DFT results

We ran DFT (r2SCAN) on Fe2Pt3Al (Cmmm) and found that its formation energy is -0.58 eV per atom.
We ran DFT (r2SCAN) on LaIr2Zn2 (P4/mmm) and found that its formation energy is -0.57 eV per atom.
We ran DFT (r2SCAN) on RhIrIn2 (Fm-3m) and found that its formation energy is -0.33 eV per atom.
When erbium orthovanadate (I4_1/amd) is calculated with hybrid DFT (HSE06), the formation energy is -3.17 eV per atom.